Calculated properties

gaseous Cr(C6H6)(CO)3, name: (benzene)tricarbonylchromium
functional: binary-encounter-Bethe (BEB) theory on Hartree-Fock orbitals with an ωB97M-V threshold
remark: not checked against measurements; its ionization threshold is unsure
σ_ion (total, electron impact, 50 eV): 20.9 Å²
σ_ion (total, electron impact, 70 eV): 23.1 Å²
σ_ion (total, electron impact, 100 eV): 23.3 Å²
σ_ion (total, electron impact, 200 eV): 19.6 Å²
σ_ion (total, electron impact, 500 eV): 12.1 Å²
σ_ion (total, electron impact, 1000 eV): 7.46 Å²

gaseous SiMe2(NH2), name: amidodimethylsilicon
functional: binary-encounter-Bethe (BEB) theory on G0W0 levels//ωB97X-D3(BJ)
remark: not checked against measurements
σ_ion (total, electron impact, 50 eV): 12.7 Å²
σ_ion (total, electron impact, 70 eV): 13.1 Å²
σ_ion (total, electron impact, 100 eV): 12.5 Å²
σ_ion (total, electron impact, 200 eV): 9.64 Å²
σ_ion (total, electron impact, 500 eV): 5.53 Å²
σ_ion (total, electron impact, 1000 eV): 3.32 Å²

gaseous TeMe(vinyl), name: methyl(vinyl)tellurium
functional: binary-encounter-Bethe (BEB) theory on G0W0 levels//ωB97X-D3(BJ)
remark: not checked against measurements
σ_ion (total, electron impact, 50 eV): 14.1 Å²
σ_ion (total, electron impact, 70 eV): 14.2 Å²
σ_ion (total, electron impact, 100 eV): 13.3 Å²
σ_ion (total, electron impact, 200 eV): 10.0 Å²
σ_ion (total, electron impact, 500 eV): 5.65 Å²
σ_ion (total, electron impact, 1000 eV): 3.37 Å²

gaseous Hacnac, name: 4-methylamino-3-penten-2-one
functional: binary-encounter-Bethe (BEB) theory on G0W0 levels//ωB97X-D3(BJ)
remark: not checked against measurements
σ_ion (total, electron impact, 50 eV): 18.8 Å²
σ_ion (total, electron impact, 70 eV): 20.0 Å²
σ_ion (total, electron impact, 100 eV): 19.6 Å²
σ_ion (total, electron impact, 200 eV): 15.7 Å²
σ_ion (total, electron impact, 500 eV): 9.31 Å²
σ_ion (total, electron impact, 1000 eV): 5.66 Å²

gaseous Hf(EtCp), name: (ethylcyclopentadienyl)hafnium
functional: binary-encounter-Bethe (BEB) theory on G0W0 levels//ωB97X-D3(BJ)
remark: not checked against measurements
σ_ion (total, electron impact, 50 eV): 24.4 Å²
σ_ion (total, electron impact, 70 eV): 24.8 Å²
σ_ion (total, electron impact, 100 eV): 23.4 Å²
σ_ion (total, electron impact, 200 eV): 17.9 Å²
σ_ion (total, electron impact, 500 eV): 10.2 Å²
σ_ion (total, electron impact, 1000 eV): 6.16 Å²

gaseous W(CO)5(PMe3), name: pentacarbonyl(trimethylphosphine)tungsten
functional: binary-encounter-Bethe (BEB) theory on G0W0 levels//ωB97X-D3(BJ)
remark: not checked against measurements
σ_ion (total, electron impact, 50 eV): 32.5 Å²
σ_ion (total, electron impact, 70 eV): 34.8 Å²
σ_ion (total, electron impact, 100 eV): 34.3 Å²
σ_ion (total, electron impact, 200 eV): 27.8 Å²
σ_ion (total, electron impact, 500 eV): 16.6 Å²
σ_ion (total, electron impact, 1000 eV): 10.2 Å²

gaseous Au(PF3), name: (trifluorophosphine)gold
functional: binary-encounter-Bethe (BEB) theory on G0W0 levels//ωB97X-D3(BJ)
remark: not checked against measurements
σ_ion (total, electron impact, 50 eV): 11.3 Å²
σ_ion (total, electron impact, 70 eV): 12.3 Å²
σ_ion (total, electron impact, 100 eV): 12.5 Å²
σ_ion (total, electron impact, 200 eV): 10.7 Å²
σ_ion (total, electron impact, 500 eV): 6.76 Å²
σ_ion (total, electron impact, 1000 eV): 4.23 Å²

gaseous Ta(NEt2)2, name: bis(diethylamido)tantalum
functional: binary-encounter-Bethe (BEB) theory on G0W0 levels//ωB97X-D3(BJ)
remark: not checked against measurements
σ_ion (total, electron impact, 50 eV): 35.8 Å²
σ_ion (total, electron impact, 70 eV): 36.9 Å²
σ_ion (total, electron impact, 100 eV): 35.3 Å²
σ_ion (total, electron impact, 200 eV): 27.4 Å²
σ_ion (total, electron impact, 500 eV): 15.8 Å²
σ_ion (total, electron impact, 1000 eV): 9.52 Å²

gaseous MoO(Me-amd), name: (N,N'-dimethylacetamidinato)oxomolybdenum
functional: binary-encounter-Bethe (BEB) theory on G0W0 levels//ωB97X-D3(BJ)
remark: not checked against measurements
σ_ion (total, electron impact, 50 eV): 21.6 Å²
σ_ion (total, electron impact, 70 eV): 22.9 Å²
σ_ion (total, electron impact, 100 eV): 22.4 Å²
σ_ion (total, electron impact, 200 eV): 18.0 Å²
σ_ion (total, electron impact, 500 eV): 10.7 Å²
σ_ion (total, electron impact, 1000 eV): 6.51 Å²

gaseous Fe(acac), name: (acetylacetonato)iron
functional: binary-encounter-Bethe (BEB) theory on G0W0 levels//ωB97X-D3(BJ)
remark: not checked against measurements; a ground state's spin is unsure
σ_ion (total, electron impact, 50 eV): 17.9 Å²
σ_ion (total, electron impact, 70 eV): 19.2 Å²
σ_ion (total, electron impact, 100 eV): 19.1 Å²
σ_ion (total, electron impact, 200 eV): 15.9 Å²
σ_ion (total, electron impact, 500 eV): 9.80 Å²
σ_ion (total, electron impact, 1000 eV): 6.08 Å²

gaseous Mo(cod), name: (1,5-cyclooctadiene)molybdenum
functional: binary-encounter-Bethe (BEB) theory on G0W0 levels//ωB97X-D3(BJ)
remark: not checked against measurements
σ_ion (total, electron impact, 50 eV): 31.0 Å²
σ_ion (total, electron impact, 70 eV): 31.7 Å²
σ_ion (total, electron impact, 100 eV): 30.2 Å²
σ_ion (total, electron impact, 200 eV): 23.3 Å²
σ_ion (total, electron impact, 500 eV): 13.4 Å²
σ_ion (total, electron impact, 1000 eV): 8.05 Å²

gaseous MoCpCl, name: chloro(cyclopentadienyl)molybdenum
functional: binary-encounter-Bethe (BEB) theory on G0W0 levels//ωB97X-D3(BJ)
remark: not checked against measurements
σ_ion (total, electron impact, 50 eV): 21.3 Å²
σ_ion (total, electron impact, 70 eV): 22.0 Å²
σ_ion (total, electron impact, 100 eV): 21.1 Å²
σ_ion (total, electron impact, 200 eV): 16.4 Å²
σ_ion (total, electron impact, 500 eV): 9.52 Å²
σ_ion (total, electron impact, 1000 eV): 5.74 Å²